First-principles data

MS-B86bl gives TaTiIr10 [Pmmm] a computed bandgap of 0.0 eV.
r²SCAN gives L12 TiPt3 (-2% [110] uniaxial strain) a strain-induced change in total energy of 6.624 meV per atom and a uniaxial normal stress (compression negative) of -7.345 GPa.